Simulation summary

| crystal | space group | functional | result |
|---|---|---|---|
| FePd4Ni4 | C2/m, monoclinic | SevenNet-l3i5 (machine-learned potential) | softest optical mode frequency at q = 0 (negative if unstable) 31.30 cm⁻¹ |
| NaMgScI6 | P312, trigonal | SevenNet-l3i5+D3(BJ) (machine-learned potential) | Hill-averaged shear modulus GH 8.26 GPa; aggregate Young's modulus Y (VRH) 22.00 GPa; second-order elastic constant C11 37.29 GPa; second-order elastic constant C12 18.86 GPa; second-order elastic constant C13 14.48 GPa; second-order elastic constant C33 28.67 GPa |
| Sr2In6Ga | P-3m1, trigonal | MACE-MPA-0 (machine-learned potential) | ΔEf -0.3 eV per atom |
| Cd2Sn2AsSb3 | C2, monoclinic | DFT-LDA | volume 32 Å³/atom |